K at the Ta position (K_Ta) in TaN (tantalum nitride) [P-62m, hexagonal] (most favorable crystallographically distinct site, rich conditions limited only by the pure elements or spontaneous vacancies, no other intermetallics or compounds included) was studied in optB86b-vdW on r²SCAN geometries (remark: not checked against measurements; may not be converged with the cell's size), where its K impurity formation energy in the Ta-rich limit, referenced to bulk K equals 4.84 eV and its K impurity formation energy in the N-rich limit, referenced to bulk K equals 2.16 eV.